Calculated properties

Crystal; Case; Functional; Remark; Result
gaseous tetrakis(dimethylamido)titanium (Ti(NMe2)4); "C atom (bonded to 3 H and N; one of 8 alike), isolated molecule"; r2SCAN on r2SCAN+rVV10 geometries; -; "ground-state partial charge on C from Bader analysis 0.41 e; final-state Bader charge of C, including the core-hole charge -0.73 e; full span of initial-state C 1s XPS shifts within the set of like atoms (highest − lowest) 0.11 eV"
Mo(110)-(2×1) with 0.5 ML of O in threefold hollow sites; C atom (bonded to 2 O and C) of intact adsorbed EtCOOH, areal coverage of 0.89 per square nanometer; r2SCAN on r2SCAN+rVV10 geometries; -; "ground-state partial charge on C from Bader analysis 1.51 e; final-state Bader charge of C, including the core-hole charge 0.32 e; extra electrons in the adsorbate's Bader volumes with the core hole relative to the ground state (overestimate of charge transfer) 1.03"
bare, unpassivated (110) RuAl; "C atom (in C2H6Si; bonded to 3 H and Si; one of 2 alike) of reacted SiHMe3 (split into C2H6Si (on Ru), H (on Ru) and CH3 (on Ru)), areal coverage of 1.00 per square nanometer"; r2SCAN on r2SCAN+rVV10 geometries; other products may be lower; "ground-state partial charge on C from Bader analysis -0.66 e; final-state Bader charge of C, including the core-hole charge -1.35 e; extra electrons in the adsorbate's Bader volumes with the core hole relative to the ground state (overestimate of charge transfer) 0.63"
bare Cu(111); C atom (bonded to 3 H and C) of intact adsorbed BuOH, coverage 1.14 per nm²; r2SCAN on r2SCAN+rVV10 geometries; -; ground-state partial charge on C from Bader analysis 0.05 e
hydroxylated monoclinic HfO2(001), with 7.6 bridging OH per nm²; "C atom (in C6H18N3Sn; bonded to 3 H and N; C-N 1.48 Å; one of 5 alike) of the adsorbed product of the step O-H* + Sn(NMe2)4 → O-Sn(NMe2)3* + HNMe2, coverage 0.95 per nm²"; r2SCAN on r2SCAN+rVV10 geometries; the product may have lower forms; "ground-state partial charge on C from Bader analysis 0.30 e; final-state Bader charge of C, including the core-hole charge -0.81 e; extra electrons in the adsorbate's Bader volumes with the core hole relative to the ground state (overestimate of charge transfer) 0.15; full span of initial-state C 1s XPS shifts within the set of like atoms (highest − lowest) 0.37 eV"
bare amorphous InGaZnO₄ substrate; C atom (bonded to 2 H, N and C) of intact adsorbed (3-dimethylaminopropyl)dimethylindium, areal coverage of 0.86 per square nanometer; r2SCAN on r2SCAN+rVV10 geometries; "one small patch, and a learned potential made the glass; partly dissociated, with a bond stretched by over 18%; at best metastable, as a reacted form is lower"; "ground-state partial charge on C from Bader analysis 0.34 e; final-state Bader charge of C, including the core-hole charge -0.74 e; extra electrons in the adsorbate's Bader volumes with the core hole relative to the ground state (overestimate of charge transfer) 0.15"
bare, unpassivated (100) TiN; C atom (bonded to 3 H and C) of intact adsorbed Si(nPr)Cl3, areal coverage of 0.86 per square nanometer; r2SCAN on r2SCAN+rVV10 geometries; "at best metastable, as a reacted form is lower; a bond of the surface opens; the hole is probably overscreened in this small cell"; "final-state Bader charge of C, including the core-hole charge -1.14 e; extra electrons in the adsorbate's Bader volumes with the core hole relative to the ground state (overestimate of charge transfer) 0.51"
OH-terminated amorphous SiO₂ (4.1 OH nm⁻²); "C atom (in a molecule with no bond to the surface; bonded to H, O and C) of intact adsorbed MeCHO, areal coverage of 0.69 per square nanometer"; r2SCAN on r2SCAN+rVV10 geometries; "one small patch, and a learned potential made the glass; the surface is metastable, as it has a lower form; at best metastable, as a reacted form is lower; less sure, as electrons probably drifted into a level that the hole pulls down"; "final-state Bader charge of C, including the core-hole charge -0.03 e; extra electrons in the adsorbate's Bader volumes with the core hole relative to the ground state (overestimate of charge transfer) 0.15"